First-principles data

## potassium hexahydridoplatinate (K₂PtH₆) (space group Fm-3m)
r²SCAN results
absolute Raman efficiency of the dominant line in the 1800–2800 cm⁻¹ window: 292.9 10⁻⁹ per cm and steradian